First-principles data

[HSE06] beta-SiC, Si-site Fe, 3C polytype, charge +1, spin 1/2, about D2d symmetry, nucleus: Si with 4 C at 1.88 to 1.89 Å, 4.36 Å from the atom with the most spin, mean of 2 alike (remark: the ground state is unsure; may be spin-contaminated; the isotropic part lacks core polarization): ²⁹Si principal hyperfine coupling constant (smallest in magnitude) = -0.78 MHz, intermediate-magnitude principal value of the ²⁹Si hyperfine tensor = -0.85 MHz, largest-magnitude principal value of the ²⁹Si hyperfine tensor = -1.60 MHz
[HSE06] diamond cubic Si [Fd-3m, cubic], complex of a substitutional Bi atom and the Si self-interstitial, charge 0, spin 1/2, about Cs symmetry, nucleus: Si with 4 Si at 2.29 to 2.45 Å and 1 Bi at 3.06 Å, part of the defect, 3.06 Å from the atom with the most spin (remark: the isotropic part lacks core polarization): ²⁹Si principal hyperfine coupling constant (smallest in magnitude) = -3.94 MHz, intermediate-magnitude principal value of the ²⁹Si hyperfine tensor = -4.11 MHz, largest-magnitude principal value of the ²⁹Si hyperfine tensor = -26.6 MHz